tetragonal Sr₂ZnMoO₆, niobium at the molybdenum position by HSE => transition level above valence band (+1/-1) 0.93 eV, transition level below conduction band (+1/-1) 2.72 eV
Sr₆CaHf(BO₃)₆ (R3̄), nitrogen at the oxygen position, 18f site at (0.04, 0.16, 0.38) by HSE => transition level above valence band (+1/0) 0.77 eV, transition level below conduction band (+1/0) 5.69 eV, transition level above valence band (0/-1) 2.28 eV, transition level below conduction band (0/-1) 4.19 eV
ordered CuIn₀.₅Al₀.₅Se₂ (I4̄), hydrogen interstitial defect by HSE => transition level above valence band (+1/-1) 0.98 eV, transition level below conduction band (+1/-1) 0.48 eV
zinc tungsten nitride ZnWN₂ (P6₃/mmc), missing zinc atom by r2SCAN with HSE06 band edges (remark: Its formation energy is below zero at every Fermi level, so either the crystal takes up this defect in bulk, or a competing phase that would limit it isn't listed) => transition level above valence band (0/-1) 0.01 eV, transition level below conduction band (0/-1) 0.95 eV, transition level above valence band (-1/-2) 0.04 eV, transition level below conduction band (-1/-2) 0.92 eV
C₁₀H₈Dy₂N₄O₁₄S (C2/c), missing nitrogen atom by DD-RSH-CAM (remark: 4f levels left out) => transition level above valence band (+1/0) 1.90 eV, transition level below conduction band (+1/0) 4.42 eV, transition level above valence band (0/-1) 4.61 eV, transition level below conduction band (0/-1) 1.71 eV
spinel Y₂ZnSe₄, zirconium at the yttrium position by r2SCAN+rVV10 with HSE06 band edges (remark: Its formation energy is below zero at every Fermi level, so either the crystal takes up this defect in bulk, or a competing phase that would limit it isn't listed) => transition level above valence band (+1/0) 1.04 eV, transition level below conduction band (+1/0) 0.01 eV
hexagonal BN, missing nitrogen atom by r2SCAN+rVV10 with HSE06 band edges (remark: The perfect crystal gains by a distortion that a defect or a carrier set off in another calculation, so it is probably unstable at 0 K, and these numbers are for the undistorted form) => transition level above valence band (+1/0) 3.17 eV, transition level below conduction band (+1/0) 1.70 eV, transition level above valence band (0/-1) 4.28 eV, transition level below conduction band (0/-1) 0.60 eV
Bi₆ZnO₇(PO₄)₂ (C2), fluorine at the oxygen position, 4c lattice site at (0.07, 0.91, 0.71) in reduced coordinates by HSE => transition level above valence band (+1/-1) 3.66 eV, transition level below conduction band (+1/-1) 0.39 eV